Calculated properties

- Pd₄Au₃Ga₂ [C2/m, monoclinic]: DFT-r2SCAN absorption of a small sphere in water (400 to 700 nm) 24 μm²/μm³, absorption of a small sphere in water (700 to 1350 nm) 4.7 μm²/μm³